DFT results

[r2SCAN+rVV10] iPrOH adsorbed on a free sheet of graphene, molecular adsorption, coverage 0.77 nm⁻²: shortest non-bonded adsorbate O to surface C distance = 3.25 angstrom